formula; symmetry; case; theory; result; expt.
GeSe2; P-3m1, #164; -; LDA; "density of states within about 0.2 eV of the Fermi level 0.344 states/eV per atom; mean Fermi velocity 3.392 10⁵ m/s"; -
Na2PdAgF6; Fm-3m, #225; -; vdW-DF-cx; volume 15.5 Å³ per atom; -
BiPd; Cmc2_1, #36; +1% (001) biaxial strain; PBE; calculated band gap 0.00 eV; unstrained BiPd (orthorhombic, Cmc21): band gap = 0 eV (a metal, no gap)
ZrSn3S8; R-3m, #166; -; RPBE; formation energy -0.70 eV per atom; -